Task: estimate the HSE06 ΔSCF on r2SCAN+rVV10 geometries result for a surface Hf atom (bonded to H and 6 O; 0.9 Å below the adsorbate-free surface's top heavy atom) beside intact adsorbed SiH(NMe2)3 on bare monoclinic HfO2(-111) (coverage 0.76 per nm²) (remark: its lab check passed, but had no case like this; less sure for a transition metal in a compound).
Answer: Hf 4f7/2 relative binding energy (substrate line set to zero) -0.33 eV